Computed values

Ba₂ScO₄(0 0 1) (I4/mmm), 13.2 Å thick film / MACE-MPA-0 (machine-learned potential) / surface energy σ 0.37 J m⁻²